Simulation summary

According to HSE, Y3RhNi [P2_1/m] (remark: doubtful: it includes the strain energy of another functional's geometry) has an E_form of -0.60 eV per atom.
At the r²SCAN level, BaAu2SnSe3S [P1] shows an E_form of -0.85 eV per atom.
According to r²SCAN, Tl2SeCl2Br4 [I4/m] (remark: doubtful: it includes the strain energy of another functional's geometry) has an E_form of -0.72 eV per atom.
At the LDA level, MgAlGaO4 [Imma] (remark: doubtful: it includes the strain energy of another functional's geometry) shows an E_form of -2.91 eV per atom.
At the AM05 level, Mg3La3Cu3As2P4 [Cm] (remark: doubtful: it includes the strain energy of another functional's geometry) shows an E_form of -0.86 eV per atom.
According to SOGGA, NiBi2O6 [P4_2/mnm] (remark: doubtful: it includes the strain energy of another functional's geometry) has an E_form of -0.87 eV per atom.
According to r²SCAN, Sc6Bi3SbTe2 [C2] has an E_form of -1.07 eV per atom.
At the r2SCAN+SOC level, Ca3Nb3Ir6AlZn2 [F222] shows an E_form of -0.55 eV per atom.